trigonal MgCd<sub>4</sub>ZnTe<sub>6</sub> (space group P3m1, No. 156)
functional: GGA-PBEsol
arithmetic mean of the Voigt and Reuss shear moduli: 14.04 GPa
VRH-averaged elastic modulus E: 37.82 GPa
elastic stiffness coefficient c<sub>11</sub>: 60.17 GPa
elastic stiffness coefficient c<sub>12</sub>: 33.08 GPa

Ba4Se3Te (space group I4/mmm)
functional: HSE
arithmetic mean of the Voigt and Reuss shear moduli: 21.15 GPa
VRH-averaged elastic modulus E: 53.00 GPa
elastic stiffness coefficient c<sub>11</sub>: 80.45 GPa
elastic stiffness coefficient c<sub>12</sub>: 12.70 GPa
elastic stiffness coefficient c<sub>13</sub>: 13.22 GPa
elastic stiffness coefficient c<sub>33</sub>: 82.50 GPa

cubic barium fluoride (space group Fm-3m, No. 225)
functional: HSE
arithmetic mean of the Voigt and Reuss shear moduli: 25.65 GPa
VRH-averaged elastic modulus E: 67.00 GPa
elastic stiffness coefficient c<sub>11</sub>: 92.42 GPa
elastic stiffness coefficient c<sub>12</sub>: 40.11 GPa
elastic stiffness coefficient c<sub>44</sub>: 25.32 GPa
isotropic Poisson ratio (VRH): 0.306
measured: shear modulus 25.5 GPa (fluorite, 298 K, Hill average, pulse superposition), Young's modulus 66.03 GPa (surface modulus of uncoated optical substrate), C11 89.15 GPa (fluorite, single crystal, 300 K, ultrasonic), C12 41 GPa (293 K), C44 25.3 GPa (293 K), Poisson's ratio 0.303 (fluorite, single crystal, 295 K, Hill average of single-crystal constants, ultrasonic pulse)

orthorhombic ordered RbAgCd<sub>0.5</sub>Hg<sub>0.5</sub>Se<sub>2</sub> (space group C222, No. 21)
functional: r²SCAN
arithmetic mean of the Voigt and Reuss shear moduli: 10.12 GPa
VRH-averaged elastic modulus E: 27.02 GPa
RbAgHgSe<sub>2</sub>–RbAgCdSe<sub>2</sub> mixing energy (I-4m2 endmembers as reference): 0.836 meV per atom
isotropic Poisson ratio (VRH): 0.335
longitudinal acoustic velocity (polycrystalline average): 2.592 km/s
transverse elastic wave velocity in the polycrystal: 1.291 km/s

rhombohedral CaPd<sub>4</sub>In<sub>2</sub>Sn (space group R-3m, No. 166)
functional: PET-OMat-S (machine-learned potential)
arithmetic mean of the Voigt and Reuss shear moduli: 22.48 GPa
VRH-averaged elastic modulus E: 62.17 GPa
elastic stiffness coefficient c<sub>11</sub>: 135.0 GPa
elastic stiffness coefficient c<sub>12</sub>: 74.03 GPa
elastic stiffness coefficient c<sub>13</sub>: 65.32 GPa
elastic stiffness coefficient c<sub>33</sub>: 120.1 GPa

trigonal Ca<sub>2</sub>Pd<sub>9</sub>Sb<sub>4</sub> (space group P-3m1, No. 164)
functional: PET-MAD-S 1.6 (machine-learned potential)
arithmetic mean of the Voigt and Reuss shear moduli: 14.19 GPa
VRH-averaged elastic modulus E: 40.61 GPa
elastic stiffness coefficient c<sub>11</sub>: 145.3 GPa
elastic stiffness coefficient c<sub>12</sub>: 121.3 GPa
elastic stiffness coefficient c<sub>13</sub>: 66.25 GPa
elastic stiffness coefficient c<sub>33</sub>: 111.7 GPa

orthorhombic PbSbO<sub>2</sub>I (space group Cmcm, No. 63)
functional: MACE-MPA-0 (machine-learned potential)
arithmetic mean of the Voigt and Reuss shear moduli: 16.93 GPa
VRH-averaged elastic modulus E: 44.45 GPa
isotropic Poisson ratio (VRH): 0.312
longitudinal acoustic velocity (polycrystalline average): 2.956 km/s
transverse elastic wave velocity in the polycrystal: 1.544 km/s
elastic Debye temperature θ<sub>D</sub>: 181.3 K

tetragonal Ir<sub>2</sub>CoZn (space group P4mm, No. 99)
functional: SevenNet-l3i5 (machine-learned potential)
arithmetic mean of the Voigt and Reuss shear moduli: 84.97 GPa
VRH-averaged elastic modulus E: 224.8 GPa
elastic stiffness coefficient c<sub>11</sub>: 413.1 GPa
elastic stiffness coefficient c<sub>12</sub>: 124.9 GPa
elastic stiffness coefficient c<sub>13</sub>: 183.3 GPa
elastic stiffness coefficient c<sub>33</sub>: 202.5 GPa

tetragonal NaAg<sub>2</sub>AsO<sub>4</sub> (space group I-42m, No. 121)
functional: MACE-MPA-0 (machine-learned potential)
arithmetic mean of the Voigt and Reuss shear moduli: 12.12 GPa
VRH-averaged elastic modulus E: 33.93 GPa
elastic stiffness coefficient c<sub>11</sub>: 68.41 GPa
elastic stiffness coefficient c<sub>12</sub>: 43.48 GPa
elastic stiffness coefficient c<sub>13</sub>: 52.08 GPa
elastic stiffness coefficient c<sub>33</sub>: 84.89 GPa

LaMnAl3 (space group Pm-3m)
functional: PET-OMat-S (machine-learned potential)
arithmetic mean of the Voigt and Reuss shear moduli: 57.81 GPa
VRH-averaged elastic modulus E: 141.2 GPa
elastic stiffness coefficient c<sub>11</sub>: 231.8 GPa
elastic stiffness coefficient c<sub>12</sub>: 10.80 GPa
elastic stiffness coefficient c<sub>44</sub>: 36.30 GPa
isotropic Poisson ratio (VRH): 0.221

Ba6Zn6Ge3Sn2Si (space group P-62m)
functional: PET-MAD-S 1.6 (machine-learned potential)
arithmetic mean of the Voigt and Reuss shear moduli: 30.26 GPa
VRH-averaged elastic modulus E: 74.08 GPa
max. Γ phonon freq. (computed cell): 292.3 cm-1
Ba<sub>2</sub>Zn<sub>2</sub>GeSn–Ba<sub>2</sub>Zn<sub>2</sub>GeSi mixing energy (P-6m2 endmembers as reference): -1.540 meV per atom
isotropic Poisson ratio (VRH): 0.224
longitudinal acoustic velocity (polycrystalline average): 3.945 km/s

MgSnP (space group P4/nmm)
functional: SevenNet-0 (machine-learned potential)
arithmetic mean of the Voigt and Reuss shear moduli: 10.05 GPa
VRH-averaged elastic modulus E: 27.17 GPa
elastic stiffness coefficient c<sub>11</sub>: 64.98 GPa
elastic stiffness coefficient c<sub>12</sub>: 31.25 GPa
elastic stiffness coefficient c<sub>13</sub>: 22.55 GPa
elastic stiffness coefficient c<sub>33</sub>: 27.10 GPa

TaMnRuGa (space group F-43m)
functional: PET-OMat-S (machine-learned potential)
arithmetic mean of the Voigt and Reuss shear moduli: 89.37 GPa
VRH-averaged elastic modulus E: 235.7 GPa
elastic stiffness coefficient c<sub>11</sub>: 302.6 GPa
elastic stiffness coefficient c<sub>12</sub>: 173.8 GPa
elastic stiffness coefficient c<sub>44</sub>: 111.3 GPa
isotropic Poisson ratio (VRH): 0.319

orthorhombic TaVB<sub>3</sub> (space group Cmcm, No. 63)
functional: PET-MAD-S 1.6 (machine-learned potential)
arithmetic mean of the Voigt and Reuss shear moduli: 225.5 GPa
VRH-averaged elastic modulus E: 522.1 GPa
isotropic Poisson ratio (VRH): 0.158
longitudinal acoustic velocity (polycrystalline average): 7.575 km/s
transverse elastic wave velocity in the polycrystal: 4.828 km/s
elastic Debye temperature θ<sub>D</sub>: 757.5 K

ZnSnSbBi (space group R3m)
functional: MACE-MPA-0 (machine-learned potential)
arithmetic mean of the Voigt and Reuss shear moduli: 8.12 GPa
VRH-averaged elastic modulus E: 22.69 GPa
elastic stiffness coefficient c<sub>11</sub>: 50.27 GPa
elastic stiffness coefficient c<sub>12</sub>: 32.61 GPa
elastic stiffness coefficient c<sub>13</sub>: 27.81 GPa
elastic stiffness coefficient c<sub>33</sub>: 55.99 GPa

cubic Ti<sub>2</sub>MoCu (space group Fm-3m, No. 225)
functional: EAM (force field)
arithmetic mean of the Voigt and Reuss shear moduli: 48.90 GPa
VRH-averaged elastic modulus E: 129.8 GPa
elastic stiffness coefficient c<sub>11</sub>: 157.9 GPa
elastic stiffness coefficient c<sub>12</sub>: 108.2 GPa
elastic stiffness coefficient c<sub>44</sub>: 76.75 GPa
isotropic Poisson ratio (VRH): 0.327

Nb2MoGe6 (space group C222)
functional: PET-OMat-S (machine-learned potential)
arithmetic mean of the Voigt and Reuss shear moduli: 92.59 GPa
VRH-averaged elastic modulus E: 228.7 GPa
isotropic Poisson ratio (VRH): 0.235
longitudinal acoustic velocity (polycrystalline average): 5.713 km/s
transverse elastic wave velocity in the polycrystal: 3.362 km/s
elastic Debye temperature θ<sub>D</sub>: 438.8 K

CaRhSiN (space group P4/nmm)
functional: MACE-MPA-0 (machine-learned potential)
arithmetic mean of the Voigt and Reuss shear moduli: 49.32 GPa
VRH-averaged elastic modulus E: 128.5 GPa
elastic stiffness coefficient c<sub>11</sub>: 147.0 GPa
elastic stiffness coefficient c<sub>12</sub>: 79.66 GPa
elastic stiffness coefficient c<sub>13</sub>: 82.84 GPa
elastic stiffness coefficient c<sub>33</sub>: 205.8 GPa

tetragonal gallium(III) sulfide (Ga<sub>2</sub>S<sub>3</sub>) (space group I4<sub>1</sub>md, No. 109)
functional: SevenNet-0 (machine-learned potential)
arithmetic mean of the Voigt and Reuss shear moduli: 14.42 GPa
VRH-averaged elastic modulus E: 36.49 GPa
elastic stiffness coefficient c<sub>11</sub>: 61.26 GPa
elastic stiffness coefficient c<sub>12</sub>: 11.56 GPa
elastic stiffness coefficient c<sub>13</sub>: 11.36 GPa
elastic stiffness coefficient c<sub>33</sub>: 44.64 GPa

tetragonal WPt<sub>12</sub>Cu<sub>3</sub> (space group P4/mmm, No. 123)
functional: MACE-MPA-0 (machine-learned potential)
arithmetic mean of the Voigt and Reuss shear moduli: 82.60 GPa
VRH-averaged elastic modulus E: 221.3 GPa
elastic stiffness coefficient c<sub>11</sub>: 313.3 GPa
elastic stiffness coefficient c<sub>12</sub>: 183.8 GPa
elastic stiffness coefficient c<sub>13</sub>: 193.6 GPa
elastic stiffness coefficient c<sub>33</sub>: 301.8 GPa

tetragonal FePd<sub>3</sub> (space group I4/mmm, No. 139)
functional: PET-OMat-S (machine-learned potential)
arithmetic mean of the Voigt and Reuss shear moduli: 57.87 GPa
VRH-averaged elastic modulus E: 152.3 GPa
elastic stiffness coefficient c<sub>11</sub>: 173.1 GPa
elastic stiffness coefficient c<sub>12</sub>: 122.7 GPa
elastic stiffness coefficient c<sub>13</sub>: 115.8 GPa
elastic stiffness coefficient c<sub>33</sub>: 188.9 GPa

monoclinic Sn<sub>3</sub>Ge<sub>2</sub>Si (space group Cm, No. 8)
functional: PET-OMAD-S (machine-learned potential)
arithmetic mean of the Voigt and Reuss shear moduli: 25.35 GPa
VRH-averaged elastic modulus E: 65.55 GPa
isotropic Poisson ratio (VRH): 0.293
H<sub>V</sub> (empirical estimate): 3.828 GPa
longitudinal acoustic velocity (polycrystalline average): 4.057 km/s
transverse elastic wave velocity in the polycrystal: 2.195 km/s

hexagonal IrCo<sub>9</sub> (space group P-6m2, No. 187)
functional: SevenNet-0 (machine-learned potential)
arithmetic mean of the Voigt and Reuss shear moduli: 70.58 GPa
VRH-averaged elastic modulus E: 189.1 GPa
elastic stiffness coefficient c<sub>11</sub>: 324.2 GPa
elastic stiffness coefficient c<sub>12</sub>: 202.0 GPa
elastic stiffness coefficient c<sub>13</sub>: 108.0 GPa
elastic stiffness coefficient c<sub>33</sub>: 303.6 GPa

tetragonal Ti<sub>5</sub>Ru<sub>4</sub>Zn (space group P4/mmm, No. 123)
functional: PET-OMat-S (machine-learned potential)
arithmetic mean of the Voigt and Reuss shear moduli: 92.91 GPa
VRH-averaged elastic modulus E: 237.6 GPa
elastic stiffness coefficient c<sub>11</sub>: 340.6 GPa
elastic stiffness coefficient c<sub>12</sub>: 100.1 GPa
elastic stiffness coefficient c<sub>13</sub>: 114.2 GPa
elastic stiffness coefficient c<sub>33</sub>: 277.3 GPa

monoclinic Ti<sub>3</sub>Fe<sub>5</sub>RuSi<sub>2</sub>Ge (space group Cm, No. 8)
functional: BEEF-vdW
arithmetic mean of the Voigt and Reuss shear moduli: 136.1 GPa
VRH-averaged elastic modulus E: 339.1 GPa
max. Γ phonon freq. (computed cell): 383.1 cm-1
Ti<sub>3</sub>Fe<sub>5</sub>RuSi<sub>3</sub>–Ti<sub>3</sub>Fe<sub>5</sub>RuGe<sub>3</sub> mixing energy (Imm2 endmembers as reference): 0.444 meV per atom
isotropic Poisson ratio (VRH): 0.246
longitudinal acoustic velocity (polycrystalline average): 7.356 km/s

MgPb4Se5 (space group C2/m)
functional: MACE-MPA-0 (machine-learned potential)
arithmetic mean of the Voigt and Reuss shear moduli: 21.87 GPa
VRH-averaged elastic modulus E: 56.19 GPa
isotropic Poisson ratio (VRH): 0.285
longitudinal acoustic velocity (polycrystalline average): 3.154 km/s
transverse elastic wave velocity in the polycrystal: 1.730 km/s
elastic Debye temperature θ<sub>D</sub>: 188.3 K

monoclinic Y<sub>3</sub>Cu<sub>4</sub>Si<sub>2</sub>Ge<sub>2</sub> (space group Cm, No. 8)
functional: SevenNet-0 (machine-learned potential)
arithmetic mean of the Voigt and Reuss shear moduli: 38.07 GPa
VRH-averaged elastic modulus E: 102.0 GPa
max. Γ phonon freq. (computed cell): 320.3 cm-1
Y<sub>3</sub>Cu<sub>4</sub>Si<sub>4</sub>–Y<sub>3</sub>Cu<sub>4</sub>Ge<sub>4</sub> mixing energy (Immm endmembers as reference): -1.121 meV per atom
isotropic Poisson ratio (VRH): 0.340
longitudinal acoustic velocity (polycrystalline average): 4.999 km/s

orthorhombic LaPdZn (space group Pnma, No. 62)
functional: PET-MAD-S 1.6 (machine-learned potential)
arithmetic mean of the Voigt and Reuss shear moduli: 18.74 GPa
VRH-averaged elastic modulus E: 51.64 GPa
isotropic Poisson ratio (VRH): 0.378
longitudinal acoustic velocity (polycrystalline average): 3.451 km/s
transverse elastic wave velocity in the polycrystal: 1.530 km/s
elastic Debye temperature θ<sub>D</sub>: 184.9 K

NaLiTe (space group P4/nmm)
functional: PET-OMAD-S (machine-learned potential)
arithmetic mean of the Voigt and Reuss shear moduli: 14.52 GPa
VRH-averaged elastic modulus E: 36.16 GPa
elastic stiffness coefficient c<sub>11</sub>: 48.35 GPa
elastic stiffness coefficient c<sub>12</sub>: 7.76 GPa
elastic stiffness coefficient c<sub>13</sub>: 15.07 GPa
elastic stiffness coefficient c<sub>33</sub>: 40.47 GPa

orthorhombic ordered Mg<sub>0.2</sub>Zn<sub>0.8</sub>O (space group Immm, No. 71)
functional: rigid-ion Morse (force field)
arithmetic mean of the Voigt and Reuss shear moduli: 110.9 GPa
VRH-averaged elastic modulus E: 277.6 GPa
isotropic Poisson ratio (VRH): 0.251
longitudinal acoustic velocity (polycrystalline average): 7.088 km/s
transverse elastic wave velocity in the polycrystal: 4.087 km/s
elastic Debye temperature θ<sub>D</sub>: 646.0 K

orthorhombic CaAuInGa (space group Cmc2<sub>1</sub>, No. 36)
functional: PET-OMat-S (machine-learned potential)
arithmetic mean of the Voigt and Reuss shear moduli: 26.18 GPa
VRH-averaged elastic modulus E: 67.95 GPa
isotropic Poisson ratio (VRH): 0.298
longitudinal acoustic velocity (polycrystalline average): 3.414 km/s
transverse elastic wave velocity in the polycrystal: 1.832 km/s
elastic Debye temperature θ<sub>D</sub>: 215.9 K

Sr2NiSbO6 (space group Fm-3m)
functional: PET-OMAD-S (machine-learned potential)
arithmetic mean of the Voigt and Reuss shear moduli: 86.12 GPa
VRH-averaged elastic modulus E: 217.8 GPa
elastic stiffness coefficient c<sub>11</sub>: 276.1 GPa
elastic stiffness coefficient c<sub>12</sub>: 92.78 GPa
elastic stiffness coefficient c<sub>44</sub>: 82.61 GPa
max. Γ phonon freq. (computed cell): 680.0 cm-1